## CrPI (space group R3m), sheet, 1 layer
rev-vdW-DF2 results
E_form: 0.12 eV per atom

## Ge3N8Si2Sn (space group P1, #1)
PET-MAD-S 1.6 (machine-learned potential) results
E_form: -0.37 eV per atom

## tetragonal As2BaNi2 (space group I4/mmm, #139)
DFT (PBE) results
E_form: -0.66 eV per atom

## Al4Ni3 (space group C2/m, #12)
DFT (PBEsol) results
remark: doubtful: it includes the strain energy of another functional's geometry
E_form: -0.41 eV per atom

## Al3GaS2SeTe (space group P1, #1)
SevenNet-l3i5 (machine-learned potential) results
E_form: -0.59 eV per atom

## CuPt-ordered As2GaIn
r2SCAN+D4 results
remark: doubtful: it includes the strain energy of another functional's geometry
E_form: -0.38 eV per atom

## CrPSe4 (space group C2/m, #12)
rev-vdW-DF2 results
E_form: -0.23 eV per atom

## N7Sc4Y3 (space group R3m, #160)
r2SCAN+D3(BJ)-ATM results
E_form: -2.10 eV per atom

## NbS2Se2W (space group Cm, #8)
PBE+D3(BJ) results
E_form: -0.88 eV per atom

## Y2Sc3AlN6 (space group C2/m)
PET-OMat-S (machine-learned potential) results
E_form: -1.66 eV per atom

## Ag2AlF5 (space group P4/mmm)
PBE+D3(BJ) results
E_form: -2.16 eV per atom

## HgTe2Zn (space group R3m, #160)
PET-OMAD-S+D3(BJ) (machine-learned potential) results
E_form: -0.16 eV per atom